Simulation summary

compound  case  functional  Co 3d contribution to the orbital from which the electron is removed in vertical ionisation [%]  C 2p contribution to the orbital from which the electron is removed in vertical ionisation [%]  O 2p contribution to the orbital from which the electron is removed in vertical ionisation [%]  r_rms of the orbital vacated on vertical ionisation [angstrom]
gaseous Co(CO)3  name: tricarbonylcobalt  ωB97M-V//ωB97X-D3(BJ)  60  20  13  1.5